crystal	symmetry	case	theory	remark	result
AlN	P63mc	periodically ordered alloy containing 1 C_N per 8 N lattice sites, wurtzite structure, neutral Al8N7C cell of symmetry Cm	GGA-PBEsol	-	average lattice parameter a referred to the host unit cell 3.126 angstrom; c_avg (host-cell basis) 5.065 angstrom
Si(100)-p(2×2) (clean, buckled dimers)	-	surface Si atom (bonded to 3 Si, and to N of the adsorbate; 0.3 Å below the adsorbate-free surface's top heavy atom) beside intact adsorbed trisilylamine, adsorbed at a surface density of 0.85 × 10¹⁴ per cm²	r²SCAN ΔSCF on r²SCAN+rVV10 geometries	its lab check passed, but had no case like this; at best metastable, as a reacted form is lower	silicon 2p3/2 ionisation energy referred to the adsorbate-free surface's vacuum level after calibration against a single measured line 105.11 eV; XPS chemical shift of Si 2p3/2 from the substrate component 0.86 eV; ΔBE_initial(Si 2p3/2) vs. substrate peak 0.76 eV; relaxation contribution to the Si 2p3/2 chemical shift with respect to the substrate peak 0.10 eV